Simulation summary

With HSE06, we obtain for Al on Hf's site next to F on O's site in HfO2 (space group Pca21) a binding energy of the complex (energy cost of separating the pair) for Al_Hf⁰ + F_O⁺¹ ⇌ (Al_Hf-F_O)⁺¹ of 0.23 eV, a binding energy of the complex (energy cost of separating the pair) for Al_Hf⁻¹ + F_O⁺¹ ⇌ (Al_Hf-F_O)⁰ of 0.59 eV and a binding energy of the complex (energy cost of separating the pair) for Al_Hf⁻¹ + F_O⁻¹ ⇌ (Al_Hf-F_O)⁻² of 0.47 eV.